Ga2IrNiCa (space group I-4m2) by DFT (r2SCAN) → number of electrons in occupied 4p states per Ga atom 2.5, Ga 4p-band center vs. E_F (occupied states) -3.01 eV
orthorhombic ZnSnN2 (space group Pna21) by DFT (r2SCAN) → number of electrons in occupied 2p states per N atom 4.5, mean energy of the filled nitrogen 2p states measured from the valence band edge -2.94 eV
GaCu4Th2Si3 (space group P-4m2) by DFT (r2SCAN) → number of electrons in occupied 6d states per Th atom 3.0, Th 6d-band center vs. E_F (occupied states) -3.03 eV, number of electrons in occupied 5f states per Th atom 0.5, Th 5f-band center vs. E_F (occupied states) -2.04 eV, number of electrons in occupied 3d states per Cu atom 9.6, Cu 3d-band center vs. E_F (occupied states) -3.88 eV
Zn3Ag4MgBa2 (space group P-4m2) by DFT (r2SCAN) → number of electrons in occupied 5p states per Ba atom 6.0, Ba 5p-band center vs. E_F (occupied states) -13.97 eV, number of electrons in occupied 4d states per Ag atom 9.9, Ag 4d-band center vs. E_F (occupied states) -5.12 eV, number of electrons in occupied 3d states per Zn atom 10, Zn 3d-band center vs. E_F (occupied states) -7.44 eV
In3Sc5La (space group P-62m) by DFT (r2SCAN) → number of electrons in occupied 5d states per La atom 2.7, La 5d-band center vs. E_F (occupied states) -1.42 eV, number of electrons in occupied 4f states per La atom 0.1, La 4f-band center vs. E_F (occupied states) -0.86 eV, number of electrons in occupied 3d states per Sc atom 1.7, Sc 3d-band center vs. E_F (occupied states) -1.21 eV
ZnIrCa (space group C2/m) by DFT (r2SCAN) → number of electrons in occupied 5d states per Ir atom 8.6, Ir 5d-band center vs. E_F (occupied states) -2.39 eV, number of electrons in occupied 3d states per Zn atom 10, Zn 3d-band center vs. E_F (occupied states) -7.09 eV
Nb2Sc2C3 (space group C2/m) by DFT (r2SCAN) → number of electrons in occupied 3d states per Sc atom 1.8, Sc 3d-band center vs. E_F (occupied states) -2.30 eV, number of electrons in occupied 4d states per Nb atom 3.9, number of electrons in occupied 2p states per C atom 3.3, C 2p-band center vs. E_F (occupied states) -3.35 eV
Pb2HgO2Cl2 (space group C2/m) by r2SCAN+rVV10 → number of electrons in occupied 2p states per O atom 5.0, mean energy of the filled oxygen 2p states measured from the valence band edge -2.93 eV, number of electrons in occupied 3p states per Cl atom 5.6, mean energy of the filled chlorine 3p states measured from the valence band edge -2.15 eV
Co2TbSi2 (space group I4/mmm) by DFT (r2SCAN) → number of electrons in occupied 5d states per Tb atom 2.3, Tb 5d-band center vs. E_F (occupied states) -3.11 eV, number of electrons in occupied 3d states per Co atom 8.0, Co 3d-band center vs. E_F (occupied states) -2.18 eV, number of electrons in occupied 3p states per Si atom 2.9, Si 3p-band center vs. E_F (occupied states) -3.75 eV
V2W5Mo (space group Pbam) by DFT (r2SCAN) → number of electrons in occupied 3d states per V atom 3.9, V 3d-band center vs. E_F (occupied states) -1.76 eV, number of electrons in occupied 5d states per W atom 5.0, W 5d-band center vs. E_F (occupied states) -2.73 eV, number of electrons in occupied 4d states per Mo atom 5.3, Mo 4d-band center vs. E_F (occupied states) -2.52 eV
C13H19ClO3 (space group P21) by r2SCAN+rVV10 → number of electrons in occupied 2p states per C atom 2.8, mean energy of the filled carbon 2p states measured from the valence band edge -4.80 eV, number of electrons in occupied 1s states per H atom 0.7, mean energy of the filled hydrogen 1s states measured from the valence band edge -5.02 eV, number of electrons in occupied 2p states per O atom 4.5, mean energy of the filled oxygen 2p states measured from the valence band edge -3.98 eV
CdHg2Am (space group Fm-3m) by DFT (r2SCAN) → number of electrons in occupied 6d states per Am atom 3.0, Am 6d-band center vs. E_F (occupied states) -2.65 eV, number of electrons in occupied 5f states per Am atom 6.8, Am 5f-band center vs. E_F (occupied states) -0.63 eV, number of electrons in occupied 5d states per Hg atom 9.9, Hg 5d-band center vs. E_F (occupied states) -7.59 eV
Ni3Ta2Cs3S8 (space group C2) by r2SCAN+rVV10 → number of electrons in occupied 5p states per Cs atom 6.0, mean energy of the filled cesium 5p states measured from the valence band edge -8.88 eV, number of electrons in occupied 3d states per Ni atom 8.7, mean energy of the filled nickel 3d states measured from the valence band edge -2.04 eV, number of electrons in occupied 5d states per Ta atom 3.9, number of electrons in occupied 3p states per S atom 4.7
InYTe2 (space group P3m1) by r2SCAN+rVV10 → number of electrons in occupied 5p states per Te atom 4.6, mean energy of the filled tellurium 5p states measured from the valence band edge -2.63 eV
KBiCd2F8 (space group Pmmm) by DFT (r2SCAN) → number of electrons in occupied 3p states per K atom 6.0, mean energy of the filled potassium 3p states measured from the valence band edge -9.20 eV, number of electrons in occupied 6s states per Bi atom 1.9, mean energy of the filled bismuth 6s states measured from the valence band edge -7.14 eV, number of electrons in occupied 6p states per Bi atom 0.9, mean energy of the filled bismuth 6p states measured from the valence band edge -3.84 eV
CrSbBr6 (space group C2) by r2SCAN+U+rVV10 → number of electrons in occupied 3d states per Cr atom 4.5, mean energy of the filled chromium 3d states measured from the valence band edge -2.79 eV, number of electrons in occupied 5s states per Sb atom 2.0, mean energy of the filled antimony 5s states measured from the valence band edge -7.65 eV, number of electrons in occupied 5p states per Sb atom 2.1, number of electrons in occupied 4p states per Br atom 5.3
Pb3InY2 (space group Cmmm) by DFT (r2SCAN) → number of electrons in occupied 4d states per Y atom 2.1, Y 4d-band center vs. E_F (occupied states) -2.06 eV, number of electrons in occupied 5s states per In atom 1.3, In 5s-band center vs. E_F (occupied states) -5.24 eV, number of electrons in occupied 5p states per In atom 1.9, In 5p-band center vs. E_F (occupied states) -3.08 eV
Sr3Pt5Al6 (space group Pmmn) by DFT (r2SCAN) → number of electrons in occupied 5d states per Pt atom 9.2, Pt 5d-band center vs. E_F (occupied states) -3.67 eV, number of electrons in occupied 3p states per Al atom 2.2, Al 3p-band center vs. E_F (occupied states) -3.42 eV
Mo4La3O16F (space group P-1) by DFT (r2SCAN) → number of electrons in occupied 5d states per La atom 1.0, mean energy of the filled lanthanum 5d states measured from the valence band edge -2.84 eV, number of electrons in occupied 4f states per La atom 0.2, mean energy of the filled lanthanum 4f states measured from the valence band edge -1.83 eV, number of electrons in occupied 4d states per Mo atom 3.4, mean energy of the filled molybdenum 4d states measured from the valence band edge -3.57 eV
Zr2TaMo3 (space group R-3m) by DFT (r2SCAN) → number of electrons in occupied 4d states per Zr atom 2.9, Zr 4d-band center vs. E_F (occupied states) -1.44 eV, number of electrons in occupied 5d states per Ta atom 4.0, Ta 5d-band center vs. E_F (occupied states) -1.84 eV, number of electrons in occupied 4d states per Mo atom 5.3, Mo 4d-band center vs. E_F (occupied states) -2.01 eV
Sc3Cu2RbTe6 (space group C2/m) by r2SCAN+rVV10 → number of electrons in occupied 4p states per Rb atom 6.0, mean energy of the filled rubidium 4p states measured from the valence band edge -12.34 eV, number of electrons in occupied 3d states per Cu atom 9.8, mean energy of the filled copper 3d states measured from the valence band edge -2.80 eV, number of electrons in occupied 3d states per Sc atom 1.7, mean energy of the filled scandium 3d states measured from the valence band edge -2.81 eV
C8H7Co2O6P (space group Cc) by r2SCAN+rVV10 → number of electrons in occupied 3d states per Co atom 7.2, mean energy of the filled cobalt 3d states measured from the valence band edge -2.22 eV, number of electrons in occupied 1s states per H atom 0.6, mean energy of the filled hydrogen 1s states measured from the valence band edge -6.53 eV, number of electrons in occupied 2p states per C atom 2.6, mean energy of the filled carbon 2p states measured from the valence band edge -5.67 eV
PuMgCsF6 (space group Imma) by r2SCAN+U → number of electrons in occupied 5p states per Cs atom 5.9, mean energy of the filled cesium 5p states measured from the valence band edge -7.69 eV, number of electrons in occupied 6d states per Pu atom 0.9, mean energy of the filled plutonium 6d states measured from the valence band edge -5.72 eV, number of electrons in occupied 5f states per Pu atom 5.2, mean energy of the filled plutonium 5f states measured from the valence band edge -0.43 eV
Al4Mo2Yb (space group I4/mmm) by DFT (r2SCAN) → number of electrons in occupied 5d states per Yb atom 2.2, Yb 5d-band center vs. E_F (occupied states) -3.08 eV, number of electrons in occupied 4f states per Yb atom 13.6, Yb 4f-band center vs. E_F (occupied states) -0.63 eV, number of electrons in occupied 4d states per Mo atom 5.4, Mo 4d-band center vs. E_F (occupied states) -2.18 eV
Hf2LaF11 (space group Ibam) by DFT (r2SCAN) → number of electrons in occupied 5d states per La atom 0.8, mean energy of the filled lanthanum 5d states measured from the valence band edge -2.22 eV, number of electrons in occupied 4f states per La atom 0.2, mean energy of the filled lanthanum 4f states measured from the valence band edge -1.45 eV, number of electrons in occupied 5d states per Hf atom 1.4, mean energy of the filled hafnium 5d states measured from the valence band edge -2.77 eV
WPd6Al (space group P4/mmm) by DFT (r2SCAN) → number of electrons in occupied 5d states per W atom 4.7, W 5d-band center vs. E_F (occupied states) -3.58 eV, number of electrons in occupied 4d states per Pd atom 9.2, Pd 4d-band center vs. E_F (occupied states) -3.67 eV, number of electrons in occupied 3p states per Al atom 2.0, Al 3p-band center vs. E_F (occupied states) -4.23 eV
Pd2RhFe3 (space group Cmmm) by DFT (r2SCAN) → number of electrons in occupied 3d states per Fe atom 6.5, Fe 3d-band center vs. E_F (occupied states) -3.41 eV, number of electrons in occupied 4d states per Rh atom 8.4, Rh 4d-band center vs. E_F (occupied states) -2.69 eV, number of electrons in occupied 4d states per Pd atom 9.3, Pd 4d-band center vs. E_F (occupied states) -3.58 eV
C14H8CuF4O5 (space group P-1) by r2SCAN+rVV10 → number of electrons in occupied 3d states per Cu atom 9.2, mean energy of the filled copper 3d states measured from the valence band edge -2.06 eV, number of electrons in occupied 1s states per H atom 0.6, mean energy of the filled hydrogen 1s states measured from the valence band edge -6.05 eV, number of electrons in occupied 2p states per C atom 2.6, mean energy of the filled carbon 2p states measured from the valence band edge -5.16 eV
V2P (space group Pnma) by DFT (r2SCAN) → number of electrons in occupied 3d states per V atom 4.1, V 3d-band center vs. E_F (occupied states) -2.41 eV, number of electrons in occupied 3p states per P atom 3.7, P 3p-band center vs. E_F (occupied states) -5.31 eV
ZnGeF6 (space group R-3) by DFT (r2SCAN) → number of electrons in occupied 3d states per Zn atom 10, mean energy of the filled zinc 3d states measured from the valence band edge -2.14 eV, number of electrons in occupied 4s states per Ge atom 0.5, mean energy of the filled germanium 4s states measured from the valence band edge -7.25 eV, number of electrons in occupied 4p states per Ge atom 0.7, mean energy of the filled germanium 4p states measured from the valence band edge -4.22 eV
TiScLi2O4 (space group Imm2) by r2SCAN+U → number of electrons in occupied 3d states per Sc atom 1.3, mean energy of the filled scandium 3d states measured from the valence band edge -5.06 eV, number of electrons in occupied 3d states per Ti atom 2.2, mean energy of the filled titanium 3d states measured from the valence band edge -3.48 eV, number of electrons in occupied 2p states per O atom 5.1, mean energy of the filled oxygen 2p states measured from the valence band edge -4.62 eV
CsBrF6 (space group R-3) by DFT (r2SCAN) → number of electrons in occupied 5p states per Cs atom 6.0, mean energy of the filled cesium 5p states measured from the valence band edge -4.70 eV, number of electrons in occupied 4p states per Br atom 2.2, mean energy of the filled bromine 4p states measured from the valence band edge -7.05 eV, number of electrons in occupied 2p states per F atom 5.4, mean energy of the filled fluorine 2p states measured from the valence band edge -2.60 eV